Q: What does PET-OMAD-S (machine-learned potential) give for AgAu₂Pd₉ in P4/mmm?
A: The c44 is 64.27 GPa and the VRH Poisson's ratio is 0.386.

Q: What does LDA give for Ir₅Y in P6/mmm?
A: The density of states within about 0.4 eV of the Fermi energy is 1.246 states/eV per atom.

Task: estimate the PET-OMAD-S (machine-learned potential) result for Ag2Nb2Se5S in Amm2.
Answer: average volume per atom 20 A^3/atom

Task: estimate the HSE06 result for a S-on-O substitution (SO) in γ-nickel orthosilicate (1 of 16 replaced).
Answer: computed max. energy gap near E_F 3.119 eV, computed HOMO-LUMO gap 3.119 eV, total magnetic moment per cell 16 Bohr magnetons and max. atomic spin moment m_s 1.756 Bohr magnetons